First-principles data

| Compound | Symmetry | Method | Clamped-ion permittivity ε∞ computed with the r2SCAN functional |
|---|---|---|---|
| Mg2Cd3TeS4 | I-4m2 | r²SCAN | 5.18 |
| Ag2HfS3 (silver hafnium sulfide) | Cmce, #64 | r²SCAN | 8.99 |
| NaLuCl4 (sodium lutetium chloride) | Pbcn, #60 | r²SCAN | 2.71 |
| Sc2ZnO4 spinel | - | r²SCAN | 4.15 |